First-principles data

DFT-r2SCAN gives tetragonal HoRh2Si2 (space group I4/mmm) a nearest-neighbour Rh–Si distance of 2.38 angstrom and a nearest-neighbour Ho–Si distance of 3.09 angstrom. DFT-r2SCAN predicts that orthorhombic VCrNiPt (space group Pmmm) has an abs(m_spin) on V (SOC) of 1.35 Bohr magnetons, an abs(m_spin) on Cr (SOC) of 2.63 Bohr magnetons and a total spin moment M_spin with spin–orbit coupling (SOC) of 1.46 μB per formula unit. DFT-r2SCAN gives tetragonal RuPt4 (space group I4/m) a Fermi-level density of states of 1.23 per eV per atom. DFT-r2SCAN predicts that Mn4SbSe8 (space group R-3m) has an abs(m_spin) on Se (SOC) of 0.13 Bohr magnetons and a total spin moment M_spin with spin–orbit coupling (SOC) of 15.01 μB per formula unit.